{"formula": "ZrTiCoSi2", "sg": "I-4m2", "xc": "SCAN", "mean density of states in a window of roughly ±0.2 eV centred on E_F [states/eV per atom]": 0.564, "spin polarisation in the vicinity of the Fermi level [%]": 52.46, "largest local magnetic moment (spin contribution) [Bohr magnetons]": 1.242}
{"formula": "Au3CuSn4", "sg": "P2/m", "xc": "DFT (LDA)", "mean density of states in a window of roughly ±0.2 eV centred on E_F [states/eV per atom]": 0.342}
{"formula": "IrPtSi2", "sg": "P2_1/m", "case": "+1% (010) biaxial strain", "xc": "revPBE", "mean density of states in a window of roughly ±0.2 eV centred on E_F [states/eV per atom]": 0.153}
{"formula": "Hf2TaC3", "sg": "P-3m1", "xc": "WC", "mean density of states in a window of roughly ±0.2 eV centred on E_F [states/eV per atom]": 0.234}
{"formula": "YZrCl2", "case": "free-standing 2D crystal", "xc": "DFT (LDA)", "mean density of states in a window of roughly ±0.2 eV centred on E_F [states/eV per atom]": 0.945}
{"formula": "BaMnAu2", "sg": "P4/mmm", "case": "+0.5% biaxial strain in the (110) plane", "xc": "DFT-PBE", "mean density of states in a window of roughly ±0.2 eV centred on E_F [states/eV per atom]": 0.648, "average Fermi velocity [10⁵ m/s]": 4.958, "spin polarisation in the vicinity of the Fermi level [%]": -42.41, "largest local magnetic moment (spin contribution) [Bohr magnetons]": 4.199}
{"formula": "Ag3AuCu2Sn2", "sg": "Pm", "case": "+1.5% biaxial strain in the (010) plane", "xc": "PW91", "mean density of states in a window of roughly ±0.2 eV centred on E_F [states/eV per atom]": 0.275, "average in-plane stress (σ_xx + σ_yy)/2 (tensile > 0) [GPa]": 1.311}
{"formula": "Ge2InSbTe5", "sg": "P3m1", "case": "-1.6% [1-100] uniaxial strain", "xc": "r2SCAN+rVV10", "mean density of states in a window of roughly ±0.2 eV centred on E_F [states/eV per atom]": 0.275, "strain energy [meV/atom]": 1.262, "uniaxial stress (+ tensile, − compressive) [GPa]": -0.800}
{"formula": "HfNbCN", "sg": "R3m", "case": "+4.5% biaxial strain in the (0001) plane", "xc": "DFT (r2SCAN)", "mean density of states in a window of roughly ±0.2 eV centred on E_F [states/eV per atom]": 0.345, "average Fermi velocity [10⁵ m/s]": 6.670}
{"formula": "HfSnSe4", "sg": "Cmmm", "xc": "rSCAN", "mean density of states in a window of roughly ±0.2 eV centred on E_F [states/eV per atom]": 0.130}
{"formula": "CsCl-type VRu", "case": "-2% (001) biaxial strain", "xc": "DFT (r2SCAN)", "mean density of states in a window of roughly ±0.2 eV centred on E_F [states/eV per atom]": 1.546, "average Fermi velocity [10⁵ m/s]": 3.112, "strain energy [meV/atom]": 9.888, "average in-plane stress (σ_xx + σ_yy)/2 (tensile > 0) [GPa]": -4.762}
{"formula": "SrTi2HfO6", "sg": "R32", "xc": "DFT (r2SCAN)", "mean density of states in a window of roughly ±0.2 eV centred on E_F [states/eV per atom]": 0.292, "spin polarisation in the vicinity of the Fermi level [%]": 85.79, "largest local magnetic moment (spin contribution) [Bohr magnetons]": 0.589}
{"formula": "PtCu5Al2", "sg": "R-3m", "xc": "DFT (LDA)", "mean density of states in a window of roughly ±0.2 eV centred on E_F [states/eV per atom]": 0.271}
{"formula": "GaB2N2P", "sg": "P3m1", "xc": "rev-vdW-DF2", "mean density of states in a window of roughly ±0.2 eV centred on E_F [states/eV per atom]": 0.131}
{"formula": "Cu6SnSb", "sg": "Pmm2", "case": "uniaxially strained by +3% along [001], zero transverse strain", "xc": "BLYP", "remark": "doubtful: it relaxed to a cell whose proportions differ from the given one's by over 8%", "mean density of states in a window of roughly ±0.2 eV centred on E_F [states/eV per atom]": 0.313, "strain energy [meV/atom]": 2.852, "uniaxial stress (+ tensile, − compressive) [GPa]": 1.830}
{"formula": "HfSe2", "sg": "P-3m1", "case": "at the lattice parameters of HfS2", "xc": "DFT (LDA)", "mean density of states in a window of roughly ±0.2 eV centred on E_F [states/eV per atom]": 0.155, "average Fermi velocity [10⁵ m/s]": 4.295}
{"formula": "Cd2SSe", "sg": "P4/mmm", "case": "P4/mmm symmetry prior to optimization", "xc": "PW91+SOC", "remark": "doubtful", "mean density of states in a window of roughly ±0.2 eV centred on E_F [states/eV per atom]": 0.104}
{"formula": "LiNiAl2", "sg": "Fm-3m", "case": "external pressure of 4 GPa", "xc": "DFT-PBE", "mean density of states in a window of roughly ±0.2 eV centred on E_F [states/eV per atom]": 0.244, "average Fermi velocity [10⁵ m/s]": 9.397}
{"formula": "delta-WN", "sg": "P-6m2", "xc": "WC", "mean density of states in a window of roughly ±0.2 eV centred on E_F [states/eV per atom]": 0.519, "average Fermi velocity [10⁵ m/s]": 6.983}
{"formula": "CaOsSe3", "sg": "I4/mcm", "xc": "DFT-PBE", "mean density of states in a window of roughly ±0.2 eV centred on E_F [states/eV per atom]": 0.645}
{"formula": "TaNbTe5", "sg": "Pm", "case": "at 6 GPa", "xc": "DFT-PBE", "remark": "doubtful", "mean density of states in a window of roughly ±0.2 eV centred on E_F [states/eV per atom]": 0.655}
{"formula": "Au2PbPSb", "sg": "Amm2", "case": "on the lattice of Au2GePSb", "xc": "DFT-PBE", "mean density of states in a window of roughly ±0.2 eV centred on E_F [states/eV per atom]": 0.265}
{"formula": "MoGeSi", "sg": "I4mm", "xc": "DFT-PBE", "mean density of states in a window of roughly ±0.2 eV centred on E_F [states/eV per atom]": 0.154, "average Fermi velocity [10⁵ m/s]": 4.234}
{"formula": "cubic Laves phase ThRu2", "case": "(001) plane strained biaxially by +2%, remaining dimensions unchanged", "xc": "DFT-PBEsol", "mean density of states in a window of roughly ±0.2 eV centred on E_F [states/eV per atom]": 1.240, "strain energy [meV/atom]": 16.58, "average in-plane stress (σ_xx + σ_yy)/2 (tensile > 0) [GPa]": 6.973}
{"formula": "Ag2CoSn", "sg": "P4/nmm", "case": "+1.2% shear, axes [001] and [110]", "xc": "DFT-PBEsol", "mean density of states in a window of roughly ±0.2 eV centred on E_F [states/eV per atom]": 0.468, "strain energy [meV/atom]": 0.225, "shear stress σ_s [GPa]": 0.405}
{"formula": "TaV4N5", "sg": "R-3m", "case": "external pressure of 8 GPa", "xc": "DFT-PBEsol", "mean density of states in a window of roughly ±0.2 eV centred on E_F [states/eV per atom]": 0.716}
{"formula": "HfVRe", "sg": "Imma", "xc": "DFT-PBEsol", "mean density of states in a window of roughly ±0.2 eV centred on E_F [states/eV per atom]": 0.510}
{"formula": "TiVMnFe", "sg": "P4mm", "xc": "DFT (r2SCAN)", "remark": "doubtful", "mean density of states in a window of roughly ±0.2 eV centred on E_F [states/eV per atom]": 0.213}
{"formula": "CoB", "sg": "Pnma", "case": "external pressure of 10 GPa", "xc": "SCAN", "remark": "doubtful", "mean density of states in a window of roughly ±0.2 eV centred on E_F [states/eV per atom]": 0.147}
{"formula": "Au2In3", "sg": "C2/m", "xc": "PBEsol+D3(BJ)", "mean density of states in a window of roughly ±0.2 eV centred on E_F [states/eV per atom]": 0.392}
{"formula": "Si4GeSn3", "sg": "P2", "case": "+1.5% shear strain between [001] and [010]", "xc": "DFT-PBE", "mean density of states in a window of roughly ±0.2 eV centred on E_F [states/eV per atom]": 0.032}
{"formula": "TaWMo3P5", "sg": "P3m1", "case": "-2.4% (10-10) biaxial strain", "xc": "optB88-vdW", "mean density of states in a window of roughly ±0.2 eV centred on E_F [states/eV per atom]": 0.400}